First-principles data

tetragonal Cs<sub>2</sub>CuAlF<sub>6</sub> (P4/mmm) by r²SCAN -> net spin moment 0.0 Bohr magnetons per atom
rhombohedral TaOF<sub>3</sub> (R3m) by r2SCAN+rVV10 -> atomic volume 16 A^3/atom
nitratine (NaNO<sub>3</sub>) by r2SCAN+rVV10 -> net spin moment 0.0 Bohr magnetons per atom
monoclinic K<sub>3</sub>OsN<sub>3</sub> (C2/c) by r2SCAN+rVV10 -> enthalpy of formation -0.2 eV atom⁻¹
ScHf3Te2 (C2/m) by r2SCAN+rVV10 -> net spin moment 0.0 Bohr magnetons per atom
triclinic Cs<sub>3</sub>NiO<sub>2</sub>(O<sub>2</sub>) (P-1) by r2SCAN+U -> ρ 4.10 g/cm³
perovskite KMgF<sub>3</sub> (Pm-3m) by r²SCAN -> modulus of elasticity in shear 51 GPa, Young's modulus 127 GPa; vs lab value: shear modulus 48.8 GPa
Cs2CoS2 (Ibam) by r²SCAN -> highest magnetic moment on any atom 2.28 μB, magnetic polarization J 0.00 T, min(E<sub>non</sub>-FM) − E<sub>FM</sub> -101 meV per magnetic atom